r2SCAN meta-GGA gives an O atom (bonded to 1 Ga and 3 Zn; 4.00 Å from the defect) at interstitial H (charge -1; as H on metal; nearest metals Ga at 1.6 Å, Ga at 1.8 Å, Ga at 2.6 Å, Zn at 2.7 Å and Zn at 3.4 Å) in low-density a-InGaZnO4 (ρ = 5.24 g/cm³) (remark: such values missed their lab check; a learned potential made the glass; usually not the lowest form at this charge) a quadrupole coupling C_Q of ¹⁷O of 2.42 MHz and a field-gradient asymmetry η of 0.45.
harmonic transition-state theory on rev-vdW-DF2 gives the reaction SiHCl2* → SiHCl* + Cl* on Ru/Si-terminated CsCl-type RuSi(110) (remark: this method missed its lab check on barriers) a log10 of the forward rate constant in s⁻¹ (200 °C) of 5.2, a log10 of the forward rate constant in s⁻¹ (300 °C) of 6.5, a log10 of the forward rate constant in s⁻¹ (400 °C) of 7.5 and a log10 of the backward rate constant in s⁻¹ (300 °C, per site at unit coverages) of 10.8.
r²SCAN+rVV10 gives an As atom (bonded to 3 H, and to Hf of the surface) of intact adsorbed AsH3 on hydroxylated monoclinic HfO2(-111), with 2.3 terminal OH and 2.3 bridging OH per nm² (coverage 0.76 per nm²) a shortest bond length As-H of 1.50 Å, a longest bond length As-H of 1.52 Å, a bond length As-Hf (to the surface) of 2.99 Å and a height above the adsorbate-free surface's top heavy atom of 1.1 Å.
transition-state theory on r²SCAN+rVV10 predicts that the reaction O-H* + ZrCp(NMe2)3 → O-Zr(C5H5)(NMe2)2* + HNMe2 (with further changes of bonds; ZrCp(NMe2)3 = (cyclopentadienyl)tris(dimethylamido)zirconium) on amorphous SiO2 surface with an OH density of 4.1 nm⁻² (supercell area 1.45 nm², p_gas = 10 Pa) (remark: this method missed its lab check on sticking probabilities; an upper limit; no saddle was found; one patch of a glass that a learned potential made; other bonds change too; the slab has a lower form) has a log10 of the net rate per site in s⁻¹, ignoring competing reactions (150 °C) of 4.2, a log10 of the net rate per site in s⁻¹, ignoring competing reactions (250 °C) of 4.1, a log10 of the net rate per site in s⁻¹, ignoring competing reactions (350 °C) of 4.1 and a log10 of the net rate per site in s⁻¹, ignoring competing reactions (450 °C) of 4.1.
r²SCAN-D4//ωB97X-D3(BJ) gives SnF2Cl⁻ formation by electron attachment to gas-phase SnF3Cl with loss of a neutral fluorine atom (remark: not checked against measurements) a thermochemical threshold energy at 0 K of 0.52 eV.
PBEsol on r²SCAN geometries predicts that the C primary knock-on atom (PKA) in silicon carbide (SiC) in F-43m, cubic (E_PKA = 39.1 eV, one run, T = 0 K, 184 atoms, CN = 4 (Si), initial velocity along [0.32 -0.48 1], 26° off the PKA→bonded neighbor vector, impact parameter b = 0.8 Å to Si 1.7 Å ahead) (remark: not checked against measurements) has an energy stored in the relaxed damage of 10.51 eV.
r²SCAN-D4/SMD//B3LYP-D4 with no outer waters predicts that the reduction half-reaction [Ti(OH)3(H2O)3]⁺ + H⁺ + e⁻ ⇌ [Ti(OH)2(H2O)4]⁺ in aqueous solution (remark: the same calculation in ωB97M-V/SMD missed its lab check; the method's mean absolute error on like measurements is 0.26 V) has a standard reduction potential vs SHE of -0.71 V.
B2GP-PLYP-D3(BJ)//ωB97X-D3(BJ) predicts that the gas-phase dissociative electron attachment e⁻ + CoCp(C2H4) → Co(C2H4) + Cp⁻ (remark: not checked against measurements; spin-contaminated; a ground state's spin is unsure) has a thermochemical threshold energy at 0 K of 2.37 eV.
B2GP-PLYP-D3(BJ)//ωB97X-D3(BJ) predicts that the gas-phase dissociation SiHClI2 → SiHI2 + Cl (remark: not checked against measurements) has a bond dissociation energy at 0 K of 4.39 eV.
r2SCAN meta-GGA gives an O atom (bonded to 1 Ga and 3 Zn; 2.99 Å from the defect) at interstitial H (charge -1; as a hydroxyl; nearest metals Zn at 2.4 Å, Ga at 2.5 Å, Zn at 2.5 Å, Zn at 2.5 Å and Ga at 3.0 Å) in Ga-Zn-O in the amorphous phase (Ga:Zn at. ratio 1:2) (remark: not checked against measurements; a learned potential made the glass; metals trap two of the electrons, and in HSE06 such forms are almost never as stable as charge +1; without the cell's charged background, about 0.2 eV higher per unit of positive charge; with the core hole its sign may differ) an initial-state O 1s binding-energy shift (relative to its element's mean in the defect-free film) of 0.04 eV and an initial-state O 1s binding-energy shift (relative to the same atom without the defect) of -0.42 eV.
transition-state theory on r²SCAN+rVV10 predicts that the reaction [C2H3O2]* + Hf(NMe2)4 → NMe2* + [C2H3O2]Hf(NMe2)3 (Hf(NMe2)4 = tetrakis(dimethylamido)hafnium) at a full inhibitor layer of acetic acid (bound by AcOH + NH2* → C2H3O2* + NH3; 4.3 per nm²) on amorphous Si3N4 with surface densities of 4.3 NH2 and 4.3 NH per nm² (supercell area 1.16 nm², p_gas = 10 Pa) (remark: not checked against measurements; an unconfirmed saddle; its edge-sharing tetrahedra may be unusually reactive; one patch of a glass that a learned potential made; the slab has a lower form; with estimated vibrations) has a log10 of the prefactor of the reaction from the adsorbed state in s⁻¹ (250 °C) of 9.1 and a log10 of the rate constant of the reaction from the adsorbed state in s⁻¹ (250 °C) of -7.0.
harmonic transition-state theory on rev-vdW-DF2 predicts that the reaction CH3CH* → CH2CH* + H* on Si-terminated tetragonal MoSi2(112) (remark: this method missed its lab check on barriers) has a log10 of the forward rate constant in s⁻¹ (200 °C) of 2.1, a log10 of the forward rate constant in s⁻¹ (300 °C) of 4.0, a log10 of the forward rate constant in s⁻¹ (400 °C) of 5.3 and a log10 of the backward rate constant in s⁻¹ (300 °C, per site at unit coverages) of 2.8.